DFT results

free-standing GeO₂ in the rutile structure (P42/mnm, (001) slab, thickness = 9 cation layers) (clean surface) was studied in one-shot HSE06 on r²SCAN+rVV10 orbitals and geometries (remark: not checked against measurements), where its E_surf (mean of both faces) equals 2.20 J/m² and its energy above the bulk P42/mnm rutile phase equals 592.4 meV per cation.
the reaction Ru(cymene)(chd)* → Ru(cyclo[CH2CHCHCHCHCH])(cymene)* + H* on Ru(0001) precovered with 5.0 H per nm² (1.59 nm² cell, chd: 1,3-cyclohexadiene, cymene: p-cymene) was studied in RPBE//rev-vdW-DF2 (remark: the search may have missed a lower arrangement of the layer), where its transition-state energy relative to that on the clean surface, both referenced to the gas phase equals 0.10 eV.
The Ge_P defect in cubic boron monophosphide (net charge -1 e) was studied in HSE06, where its Ge–B interatomic distance (4 closest B neighbours) equals 2.04 Å and its k_stretch(Ge–B) for the 4 nearest B atoms equals 10.4 eV/Å².
the aqueous cleavage of the Si-N bond of Si(NHSiH3)2F-NHSiH3 (a cluster model of silicon nitride) by water (helped by H3PO4) (3 further explicit waters, etchant at 1 mol/L, associative path) was studied in PBE0-D3(BJ)/SMD//B3LYP-D4 (remark: this method missed its lab check), where its G(reactant complex) − G(separated reactants) at 25 °C equals 20.9 kJ/mol, its relative Gibbs energy of intermediate 1 (adduct, 25 °C, separated reactants = 0) equals 31.6 kJ/mol, its relative Gibbs energy of TS2 (2 H transfers, 25 °C, separated reactants = 0) equals 32.8 kJ/mol, its ΔG(separated reactants → adduct Int2) at 25 °C equals 7.9 kJ/mol, its Gibbs free energy of TS3 (H transfer) relative to the separated reactants at 25 °C equals 26.9 kJ/mol and its G_rel of the 3rd intermediate (adduct, T = 25 °C, zero at isolated reactants) equals 10.0 kJ/mol.
Within PBE0-D3(BJ)//ωB97X-D3(BJ), the pre-reaction complex of the gas-phase ligand exchange Ir(CH₂CHCH₂)(CO)₃ + Al(CH₃)₃ → Ir(CH₃)(CO)₃ + Al(CH₂CHCH₂)(CH₃)₂ (spin singlet) (remark: not checked against measurements) is found to have a ΔH_298 with respect to the isolated reactants of -43.2 kJ/mol.
The reaction RuCp2 → C10H9Ru* + H* (by C-H scission, with the H going to the surface's N; RuCp2 = bis(cyclopentadienyl)ruthenium) at a full inhibitor layer of 3-hexyne (bound by hexyne → C6H9* + ½ H2; 2.8 per nm²) on clean TiN (100) facet (cell footprint 1.78 nm²) was studied in optB88-vdW//r²SCAN+rVV10 (remark: not checked against measurements; a spectator ligand has slipped on or left its metal; an unconfirmed saddle; its electronic state is in doubt), where its activation energy Ea referenced to the adsorbed state equals 3.39 eV.
Within PBE0-D3(BJ)//ωB97X-D3(BJ), electron-impact cracking of Mo(O)HCl gas to MoOCl⁺ + H + 2e⁻ (remark: not checked against measurements) is found to have a thermodynamic energy threshold E_thr at 0 K of 11.14 eV.
Within a mean-field microkinetic model on RPBE//rev-vdW-DF2 (worse than guessing on published processes), thermal ALD of NbSi2 on Si-terminated NbSi2(10-12) from NbH3Cp2, then SiH3Cl (doses: 10 Pa for 2 s then 100 Pa for 10 s, with 5 s purges) (remark: this model missed its lab check; the model has no sink for the precursor's carbon, so any that stays limits growth; saturation is unsure, as dense layers rebuild the surface; no growth of NbSi2; that may be false, as this functional puts deposition too far uphill) is found to have a net number of Nb atoms deposited per unit area per cycle at 400 °C of 0.00 atoms/nm² and a net number of Si atoms deposited per unit area per cycle at 400 °C of 0.00 atoms/nm².